Simulation summary

## gaseous W(CO)5(thf)⁻, doublet, in loosely held pieces, anion of: pentacarbonyl(tetrahydrofuran)tungsten
ωB97X-D3(BJ) results
zero-point energy: 4.319 eV

## gaseous AlCl2(iPr-amd)⁺, doublet, cation of: dichloro(N,N'-diisopropylacetamidinato)aluminium
ωB97X-D3(BJ) results
zero-point energy: 6.779 eV